First-principles data

Formula; Space group; System; Theory; Remark; Result
the reaction AlClI3* → AlI3* + Cl* on Al-terminated θ-CuAl2(001); -; -; RPBE//rev-vdW-DF2; "an adsorbate has partly split; no saddle was found on the path"; energy of the highest point on the proposed path relative to the adsorbed reactant 0.11 eV
interstitial Cl in non-crystalline In-Ga oxide of metal ratio In:Ga = 1:5; -; charge -1, as a chloride ion, with Cl bonded to Ga at 2.51 Å, In at 2.64 Å; r2SCAN meta-GGA; a learned potential made the glass; "ω_max of the defect (harmonic, host fixed) 271 cm-1; Bader partial charge on that chlorine -0.70 e"
the aqueous equilibrium [Ge(OH)6]²⁻ + C6H6O2 ⇌ [Ge(C6H4O2)(OH)4]²⁻ + 2 H2O; -; ligand, in any protonation state: catecholate; ωB97M-V/SMD//B3LYP-D4 with 12 explicit outer waters; not checked against measurements, and ωB97M-V/SMD's mean absolute error on binding constants is 1.8 log units; "logarithmic equilibrium constant log K at 25 °C 9.9; standard Gibbs free energy change for the reaction at 25 °C -56.4 kJ/mol"
cobalt metal; P63/mmc; brittle cleavage along a (0001) sheet of Mg solutes occupying Co lattice sites, Γ_Mg = 4.78 nm⁻² (1 per 4 primitive 2D cells), cell charge q = 0, cleaved between atomic planes spaced by 1.98 Å; r2SCAN on rescaled PBEsol geometries; not checked against measurements; "rigid ΔW_sep per Mg atom (doped minus pure crystal) -0.65 eV; maximum traction under rigid separation (estimated at the PBEsol peak-traction opening) 30.7 GPa; relative change in maximum cleavage stress compared with the pristine crystal, estimated at the PBEsol peak-stress separation -11.5 %"
gas-phase ion-pair formation e⁻ + SnF4(PMe3) → SnF4⁻ + PMe3⁺ + e⁻; -; -; B2GP-PLYP-D3(BJ)//ωB97X-D3(BJ); not checked against measurements; E_th (thermochemical, 0 K) 6.72 eV
a-In–Ga–Zn–O with cation ratio In:Ga:Zn = 1:1:2; -; "Zn atom (neighbours O at 1.97, 1.97 and 1.99 Å; H at 1.65 Å; nearest metal Zn at 2.78 Å; 1.65 Å from the defect) at an O vacancy holding one H (charge -1; as H on metal; the missing O was bonded to 1 In, 1 Ga and 2 Zn; nearest metals Zn at 1.9 Å, Zn at 1.9 Å, In at 2.5 Å, Ga at 2.9 Å and In at 3.4 Å)"; r2SCAN meta-GGA; "such values missed their lab check; a learned potential made the glass; it may ionize in a larger cell; metals trap two of the electrons, and in HSE06 such forms are almost never as stable as charge +1; includes a lasting rearrangement of the glass"; "nuclear quadrupole coupling constant C_Q of ⁶⁷Zn 24.4 MHz; EFG tensor asymmetry 0.01"
protonolysis reaction MoF6(g) + HI(g) → MoF5I(g) + HF(g); -; -; PW6B95-D3(BJ)//ωB97X-D3(BJ); the same calculation in ωB97M-V missed its lab check on activation energies; Δ‡H at 298 K (singlet PES, referenced to separated reactants) 94.0 kJ/mol
carbon-doped oxide (SiCOH) with one CH3 for every three Si (amorphous Si30C10O55H30 model); -; reaction Si-O + H2 → Si-H + H-O of one molecule with one Si-O bond, one typical bond, r = 1.61 Å, θ(Si–O–Si) = 142°, nearest neighbors of attacked Si: 4 O, of leaving O: 2 Si; transition-state theory on r2SCAN+rVV10; "not checked against measurements; the glass is a bond-switching model; no tunnelling or back reaction"; log10(A/s⁻¹) at 900 °C (ZPE term included in A) 8.9
cyclo[CH2CH2CH2CHCHCH] adsorbed on Si-terminated Mo5Si3(110); -; -; RPBE//rev-vdW-DF2; the same calculation in rev-vdW-DF2 missed its lab check; formation energy w.r.t. CH4(g) + H2(g) 6.55 eV
gas-phase oxidative addition of HI to RhCl(PF3)2 to form RhHClI(PF3)2; -; -; ωB97M-V on a saddle from the learned potential OrbMol-v2; "not checked against measurements; DFT didn't confirm this saddle"; transition-state energy without ZPE or thermal corrections vs. the free reactants (singlet route, step 2 of 2) -64.5 kJ/mol
aqueous equilibrium C6H7NO6²⁻ ⇌ C6H6NO6³⁻ + H⁺; -; ligand, in any protonation state: nitrilotriacetate; r2SCAN-D4/SMD//B3LYP-D4 with no outer waters and a literature proton hydration energy; "the same calculation in ωB97M-V/SMD missed its lab check; the method's mean absolute error on like measurements is 3.4 log units"; negative base-10 logarithm of the acid dissociation constant at 25 °C 17.7
amorphous phase of InGaZnO4 (270 K/ps quench); -; "O atom (bonded to 3 In and 1 Zn; 3.36 Å from the defect) at an O vacancy holding two H (charge +2; as one H on metal and a hydroxyl; the missing O was bonded to 2 In and 2 Ga; nearest metals Ga at 1.8 Å, In at 2.0 Å, Ga at 2.4 Å, In at 2.6 Å and In at 3.7 Å)"; LAK on r2SCAN geometries; "such values missed their lab check; a learned potential made the glass; the sign means little, as η is near 1"; ¹⁷O C_Q 1.67 MHz
p(2×2) asymmetric-dimer model of clean Si(100); -; one impact of a neutral 12 eV H atom, incident along the normal, aimed at a point 0.1 Å from the middle of the widest gap between the top atoms, on a line that passes 2.00 Å from Si 1.4 Å below the top and 0.10 Å from Si 2.7 Å below the top, slab at 0 K; r2SCAN molecular dynamics; one trajectory, not a mean; "final KE of the retained atoms (t = 81 fs) 0.92 eV; net potential energy gained by the end of the 81 fs simulation 0.85 eV; total energy absorbed by the damping that represents the bulk at the final time of 81 fs 0.01 eV"
bare m-HfO2(001) surface; -; ordered monolayer of the sulfonic acid C12H26O3S (R-SO3H → RSO3* + H*, R = dodecyl, H* on a surface anion), 2-molecule cell, 2.53 molecules/nm²; rev-vdW-DF2; "not checked against measurements; includes a rearrangement of the surface"; "per-molecule reaction energy ΔE_r (from the uncoated surface and gaseous reactant, ΔE_r < 0 favorable) -3.85 eV; monolayer formation energy per unit area from the uncoated surface and the gas (negative if favourable) -9.7 eV/nm²"
(3-aminopropyl)triethoxysilane adsorbed on amorphous Al2O3 with 7.2 OH per nm²; -; associative (non-dissociative) adsorption at 0.45 nm⁻²; r2SCAN+rVV10; "one small patch, and a learned potential made the glass; the surface is metastable, as it has a lower form"; "surface preparation energy (distortion to the adsorption geometry) 0.62 eV; deformation energy of the adsorbate 0.17 eV; interaction energy between the deformed adsorbate and the deformed surface -3.13 eV; change in nonlocal dispersion energy on adsorption -0.71 eV"
clean GaN(10-10) surface; -; "reaction SiH4(g) → SiH3* + H* (dissociative adsorption; SiH3 goes to the N atom and H to the Ga atom) at two bonded surface atoms (bare Ga and bare N), in-plane supercell area 1.32 nm²"; transition-state theory on r2SCAN+rVV10; this method missed its lab check on barriers; "decadic logarithm of the rate per available site in 1/s, from the gas phase over the barrier, at 1 Torr and 700 °C 3.6; decadic logarithm of the rate per available site in 1/s, from the gas phase over the barrier, at 1 Torr and 900 °C 3.5; decadic logarithm of the rate per available site in 1/s, from the gas phase over the barrier, at 1 Torr and 1100 °C 3.5; base-10 logarithm of the rate constant (s⁻¹) at 700 °C, with the adsorbed state as the initial state 10.7; base-10 logarithm of the rate constant (s⁻¹) at 900 °C, with the adsorbed state as the initial state 10.9; base-10 logarithm of the rate constant (s⁻¹) at 1100 °C, with the adsorbed state as the initial state 11.0"
gas-phase reaction SiBr3N(CH3)2 → SiBr2N(CH3)2 + Br; -; -; a collision-limit estimate on ωB97M(2)//PBE0-D3(BJ) with Lindemann falloff; not checked against measurements; common logarithm of an upper bound to k in s⁻¹ at 300 °C, N2 bath gas at 100 Pa -17.5
gas-phase reaction MoO2I2 → MoO2I + I; -; -; a collision-limit estimate on CCSD(T)//PBE0-D3(BJ); not checked against measurements; "log10 of the upper limit to the high-pressure-limit rate constant (s⁻¹) at 200 °C -13.6; log10 of the upper limit to the high-pressure-limit rate constant (s⁻¹) at 300 °C -8.2; log10 of the upper limit to the high-pressure-limit rate constant (s⁻¹) at 400 °C -4.4"
appearance of O⁺ from gaseous TaO2 under electron impact (co-products: TaO + 2 e⁻); -; -; B2GP-PLYP-D3(BJ)//ωB97X-D3(BJ); not checked against measurements; E_th (thermochemical, 0 K) 20.50 eV
CH3NH adsorbed on Si-terminated C54-TiSi2(111); -; -; r2SCAN+rVV10//rev-vdW-DF2; the same calculation in rev-vdW-DF2 missed its lab check; ΔE_form with CH4, NH3 and H2 gases as the energy reference 0.14 eV
SiBr2(CH3)2(ads) → SiBr(CH3)2(ads) + Br(ads) on the Mo(110) surface; -; -; RPBE//rev-vdW-DF2; the barrier may be too low, as DFT didn't follow the whole path; TS energy vs. gas-phase reactant 0.45 eV
hexagonal lanthanum sesquioxide; -; Pd at the La position; r2SCAN meta-GGA; the spin is unsure; "number of unpaired electrons in the +2 charge state 1; number of unpaired electrons in the +1 charge state 0.0; number of unpaired electrons in the -1 charge state 0.0; number of unpaired electrons in the -3 charge state 0.0; local magnetic moment on the Pd atom in charge state +2, within its PAW sphere 0.47 Bohr magnetons"
amorphous SiO2 with 4.1 OH per nm²; -; "MoO2Cl2 adsorbed on a full inhibitor layer of 1,3-dimethylimidazol-2-ylidene (bound by IMe + H* → C5H9N2*; 0.7 per nm²), 1.45 nm² cell"; ωB97M-V//r2SCAN+rVV10; "not checked against measurements; includes a rearrangement of the surface; one patch of a glass that a learned potential made; the slab has a lower form"; energy of molecular adsorption, with negative values meaning bound -1.52 eV
Cu; Fm-3m; solute W on the (111) surface, unreconstructed, with the B step (close-packed, with a triangular microfacet), on the vicinal (332) surface with terraces 11.7 Å wide, one W per 7.6 Å of step, with W attached to the step as an adatom; DFT (PBEsol); converged only to about 0.04 eV; WF shift vs. the pristine surface -0.10 eV